yttrium hypocarbide electride, dilute Ir impurity / r2SCAN+rVV10 (remark: it replaces C; with a chemical potential of -1.28 eV for the replaced atom) / impurity solution energy relative to its pure element -0.54 eV
La2NiO4 (P42/ncm), (112) surface, ending in O over half a plane of O and LaO, from the bulk band edges / r2SCAN+U / VBM depth below vacuum 4.2 eV
zinc-blende SiGe (F-43m), C on Si's site next to interstitial H, an ordered alloy / DFT (r2SCAN) (remark: C_Si–H_i(-1) can rearrange into a lower defect; C_Si–H_i can rearrange into a lower defect) / E(0/-1) - E_VBM 0.67 eV
ordered GeTe₀.₅Se₀.₅ (No. 160), Se monovacancy (V_{Se}), in the growth limit that most favours this defect / r2SCAN+rVV10 with HSE06 band edges (remark: further charges may be stable) / formation energy E_f of the defect with charge +2 for a Fermi level at the top of the valence band 2.07 eV / formation energy E_f of the defect with charge 0 for a Fermi level at the top of the valence band 1.83 eV / formation energy E_f of the defect with charge -1 for a Fermi level at the top of the valence band 1.84 eV / formation energy E_f of the defect with charge -2 for a Fermi level at the top of the valence band 1.88 eV
Sn₃Ca₃Sr₄N₂(0 2 1) slab (No. 65), outermost layer Sr, subsurface CaN / DFT (r2SCAN) / WF 2.3 eV
AlLaBaTe₄(0 1 1) slab (No. 11), outermost layer Te, subsurface Ba, Te and Te, from the bulk band edges / r2SCAN+rVV10 / VBM depth below vacuum 4.4 eV
ferroelectric orthorhombic hafnium(IV) oxide, H at an interstitial site (Hᵢ) / hybrid DFT (HSE06) / E(+1/-1) - E_VBM 4.06 eV / E_CBM - E(+1/-1) 2.03 eV
Ba4Sb6O19 (I23), O vacancy, site 2a at 0 0 0 / hybrid DFT (HSE06) (remark: further charges may be stable) / E(+2/+1) - E_VBM 2.57 eV / E_CBM - E(+2/+1) 0.21 eV / E(+1/0) - E_VBM 2.73 eV / E_CBM - E(+1/0) 0.05 eV
gallium monophosphide, Beᵢ migration, +2 charge state / DFT (r2SCAN) / migration energy barrier for 3D percolation 0.97 eV
ZrGe₂O₆(1 0 0) slab (No. 15), outermost layer O, subsurface Ge, O and O / DFT (r2SCAN) / O surface-atom displacement along the outward normal, referenced to the slab center 0.00 Å
gallium mononitride, vacancy-assisted diffusion of substitutional Hf on Ga sites, -2 charge state / DFT (r2SCAN) / migration barrier in the (0 0 1) plane 2.51 eV / peak energy of the highest guest-atom jump 2.03 eV / upper bound for the barrier height of long-range 3-D migration 2.55 eV
Nd2Ti2O5S2 (I4/mmm), Nd vacancy, in the growth that favours it most / r2SCAN with HSE06 band edges (remark: further charges may be stable) / defect formation energy at mid-gap 2.61 eV
gallium(III) antimonide, antimony–gallium divacancy (V_{Sb}–V_{Ga}) / hybrid DFT (HSE06) (remark: v_Sb can rearrange into a lower defect) / Eb for V_{Ga}⁻¹ + V_{Sb}⁺¹ → (V_{Ga}–V_{Sb})⁰ (energy released on pairing) 1.82 eV / Eb for V_{Ga}⁻³ + V_{Sb}⁺¹ → (V_{Ga}–V_{Sb})⁻² (energy released on pairing) 1.59 eV
NiAgF₃(1 3 0) slab (No. 63), outermost layer Ag, subsurface F / r2SCAN+U / μ_loc (topmost Ni atoms) 1.71 μ_B
Ga4SnO7 (Pmn21), F on O's site, site 4b at 0.14 0.18 0.65, in the growth that favours it most / r2SCAN with HSE06 band edges / formation energy E_f of the defect with charge +1 for a Fermi level at the top of the valence band -1.79 eV / formation energy E_f of the defect with charge -1 for a Fermi level at the top of the valence band 3.40 eV
CuAu-I ordered In₀.₅Ga₀.₅As, Si–C defect pair (Si_{Ga}–C_{As}), compositionally ordered alloy / hybrid DFT (HSE06) (remark: C_As–Si_Ga(0) can rearrange into a lower defect) / magnetic moment (q = 0) 0 μ_B